Computed values

orthorhombic-phase Hf0.5Zr0.5O2 with TiN(111) top and bottom electrodes, Zr atom (bonded to 4 O at 2.08 to 2.35 Å and 1 Ti at 3.72 Å; 1.9 Å from the defect's centre; 2.8 Å into the orthorhombic Hf0.5Zr0.5O2 from the electrode's outer plane that the polarization points towards) at an O vacancy (4.4 Å into the orthorhombic Hf0.5Zr0.5O2 from the electrode's outer plane that the polarization points towards) in a stack by LAK ΔSCF on r2SCAN geometries (remark: atoms' shifts narrowly missed their lab check; one small model of the interface; the stack's own moments are left out; a final state screened by an electron from the metal, up to 1 eV under the poorly screened one; the oxide's binding energies are probably too high) -> difference of the Zr 3d binding energy from that of gaseous ZrF4 (the solid's counted from the Fermi level, and the gas's from the vacuum level) -10.44 eV